First-principles data

HCOOH* dissociation into HCO* and OH* on O-precovered Ru(10-15) (8.9 O/nm²), A = 1.35 nm² by r2SCAN+rVV10//rev-vdW-DF2 (remark: the same calculation in rev-vdW-DF2 missed its lab check on clean surfaces' barriers; the barrier may be too high, as the path starts above the reactants' lowest state; the layer rearranges into a higher form than its reference, and a lower one may exist; the search may have missed a lower arrangement of the layer; any barrier to entering the layer is left out) -> energy of the activated complex relative to the reactant in the gas phase 0.14 eV
Mo(N(CH3)2)4* -> Mo(CH3NCH2)(N(CH3)2)3* + H* on Mo(110) with 5.7×10¹⁴ CH3 cm⁻² preadsorbed, A = 1.75 nm² by RPBE//rev-vdW-DF2 (remark: any barrier to entering the layer is left out) -> energy of the activated complex relative to the reactant in the gas phase 3.91 eV
CH3OH* → CH3O* + H* on Ir(211) precovered with 12.8 F/nm², A = 1.09 nm² by optB88-vdW//rev-vdW-DF2 (remark: the same calculation in rev-vdW-DF2 missed its lab check on clean surfaces' barriers; the barrier may be far too high, as the path may not begin at the reactant's lowest pose; any barrier to entering the layer is left out) -> energy of the activated complex relative to the reactant in the gas phase 0.20 eV